{"compound": "Ta3MoN2", "space_group": "P3m1", "method": "PBEsol+DMFT", "largest persistent d-electron local moment in the paramagnet [μ_B]": 0.152, "largest equal-time local magnetic moment of any d shell [μ_B]": 1.778, "QP mass enhancement": 1.063}
{"compound": "CsCdCoH₆", "space_group": "P312", "system": "pressurized to 3 GPa", "method": "PBEsol+DMFT", "largest persistent d-electron local moment in the paramagnet [μ_B]": 0.000, "largest equal-time local magnetic moment of any d shell [μ_B]": 1.184}
{"compound": "Fe₃Au₈", "space_group": "C2/m", "method": "PBEsol+DMFT", "largest persistent d-electron local moment in the paramagnet [μ_B]": 2.793, "largest equal-time local magnetic moment of any d shell [μ_B]": 2.889}
{"compound": "Ti5Ir7", "space_group": "P-3m1", "method": "PBEsol+DMFT", "largest persistent d-electron local moment in the paramagnet [μ_B]": 0.289, "largest equal-time local magnetic moment of any d shell [μ_B]": 1.639, "QP mass enhancement": 1.176}
{"compound": "Zr2Ti2C3", "space_group": "C2/m", "system": "+4.5% shear strain between [001] and [010]", "method": "PBEsol+DMFT", "largest persistent d-electron local moment in the paramagnet [μ_B]": 0.103, "largest equal-time local magnetic moment of any d shell [μ_B]": 1.516, "QP mass enhancement": 1.069}
{"compound": "NiCo₂Al₃", "space_group": "I4/mmm", "method": "PBEsol+DMFT", "largest persistent d-electron local moment in the paramagnet [μ_B]": 0.304, "largest equal-time local magnetic moment of any d shell [μ_B]": 1.344, "QP mass enhancement": 1.467}
{"compound": "Ti₂Ag₃", "space_group": "Cmcm", "method": "PBEsol+DMFT", "largest persistent d-electron local moment in the paramagnet [μ_B]": 0.738, "largest equal-time local magnetic moment of any d shell [μ_B]": 1.811, "QP mass enhancement": 1.766}
{"compound": "MnFe₅Cd₄", "space_group": "P4/mmm", "method": "PBEsol+DMFT", "largest persistent d-electron local moment in the paramagnet [μ_B]": 2.344, "largest equal-time local magnetic moment of any d shell [μ_B]": 2.577}
{"compound": "hexagonal Cr₂N", "system": "uniaxially strained by +2% along [1-100]", "method": "PBEsol+DMFT", "largest persistent d-electron local moment in the paramagnet [μ_B]": 0.513, "largest equal-time local magnetic moment of any d shell [μ_B]": 2.090, "QP mass enhancement": 1.583}
{"compound": "TiRuAl2", "space_group": "F-43m", "system": "+0.75% biaxial strain in the (111) plane", "method": "PBEsol+DMFT", "largest persistent d-electron local moment in the paramagnet [μ_B]": 0.051, "largest equal-time local magnetic moment of any d shell [μ_B]": 1.614}
{"compound": "FePt₂Mn₆", "space_group": "C2/m", "method": "PBEsol+DMFT", "remark": "not the ground state", "largest persistent d-electron local moment in the paramagnet [μ_B]": 3.730, "largest equal-time local magnetic moment of any d shell [μ_B]": 3.856}
{"compound": "TlInMnSnI₆", "space_group": "R3", "method": "PBEsol+DMFT", "largest persistent d-electron local moment in the paramagnet [μ_B]": 4.859, "largest equal-time local magnetic moment of any d shell [μ_B]": 4.874}
{"compound": "Nb₆C", "space_group": "P-31m", "method": "PBEsol+DMFT", "largest persistent d-electron local moment in the paramagnet [μ_B]": 0.109, "largest equal-time local magnetic moment of any d shell [μ_B]": 1.726, "QP mass enhancement": 1.110}
{"compound": "CuS", "space_group": "F-43m", "method": "PBEsol+DMFT", "largest persistent d-electron local moment in the paramagnet [μ_B]": 0.032, "largest equal-time local magnetic moment of any d shell [μ_B]": 0.556, "QP mass enhancement": 1.042}
{"compound": "Rb₂MoOCl₅", "space_group": "I4mm", "system": "using the Cs₂MoOCl₅ cell parameters", "method": "PBEsol+DMFT", "largest persistent d-electron local moment in the paramagnet [μ_B]": 0.927, "largest equal-time local magnetic moment of any d shell [μ_B]": 1.730}
{"compound": "IrCoCu2Al6", "space_group": "P3m1", "system": "+4.5% shear strain between [0001] and [1-100]", "method": "PBEsol+DMFT", "largest persistent d-electron local moment in the paramagnet [μ_B]": 0.089, "largest equal-time local magnetic moment of any d shell [μ_B]": 1.304, "QP mass enhancement": 1.087}
{"compound": "Nb3CrAl2B2", "space_group": "P3m1", "method": "PBEsol+DMFT", "largest persistent d-electron local moment in the paramagnet [μ_B]": 0.396, "largest equal-time local magnetic moment of any d shell [μ_B]": 1.997, "QP mass enhancement": 1.246}
{"compound": "rutile VO₂", "space_group": "P4₂/mnm", "system": "[110], [001] shear strain component = +1.5%", "method": "PBEsol+DMFT", "largest persistent d-electron local moment in the paramagnet [μ_B]": 0.700, "largest equal-time local magnetic moment of any d shell [μ_B]": 1.596, "QP mass enhancement": 2.029}
{"compound": "ordered FeIn₀.₂Al₀.₈", "space_group": "P4/mmm", "method": "PBEsol+DMFT", "largest persistent d-electron local moment in the paramagnet [μ_B]": 1.382, "largest equal-time local magnetic moment of any d shell [μ_B]": 2.062, "QP mass enhancement": 2.423}
{"compound": "VRu₈", "space_group": "I4/mmm", "method": "PBEsol+DMFT", "largest persistent d-electron local moment in the paramagnet [μ_B]": 0.241, "largest equal-time local magnetic moment of any d shell [μ_B]": 1.837, "QP mass enhancement": 1.232}
{"compound": "MoMnGaC", "space_group": "P-3m1", "method": "PBEsol+DMFT", "largest persistent d-electron local moment in the paramagnet [μ_B]": 1.875, "largest equal-time local magnetic moment of any d shell [μ_B]": 2.561}
{"compound": "FeS", "space_group": "P-6m2", "method": "PBEsol+DMFT", "remark": "not the ground state", "largest persistent d-electron local moment in the paramagnet [μ_B]": 1.839, "largest equal-time local magnetic moment of any d shell [μ_B]": 2.391, "QP mass enhancement": 3.806}
{"compound": "Ta₃FeCo₇Sn", "space_group": "R3m", "system": "pressurized to 3 GPa", "method": "PBEsol+DMFT", "largest persistent d-electron local moment in the paramagnet [μ_B]": 0.880, "largest equal-time local magnetic moment of any d shell [μ_B]": 1.944, "QP mass enhancement": 1.543}
{"compound": "ScCr₂Ge₂", "space_group": "I4/mmm", "system": "-1.5% isotropic strain within the (001) plane", "method": "PBEsol+DMFT", "largest persistent d-electron local moment in the paramagnet [μ_B]": 2.313, "largest equal-time local magnetic moment of any d shell [μ_B]": 2.964}